Computed values

HSE06 on r²SCAN geometries run on low-density amorphous InGaZnO4 (4.75 g/cm³), In atom (neighbours O at 2.04, 2.13, 2.18, 2.29 and 2.34 Å; H at 1.97 Å; nearest metal Ga at 3.04 Å; 1.97 Å from the defect) at an O vacancy holding one H (charge 0; as H on metal; the missing O was bonded to 2 In and 1 Zn; nearest metals Zn at 1.7 Å, In at 2.3 Å, In at 2.4 Å, Ga at 3.2 Å and Ga at 3.7 Å) (remark: a learned potential made the glass; this form is never the stable one in HSE06) finished: net s spin on the atom (in its PAW sphere) = 0.011 electrons, net p spin on the atom (in its PAW sphere) = 0.011 electrons, net d spin on the atom (in its PAW sphere) = 0.005 electrons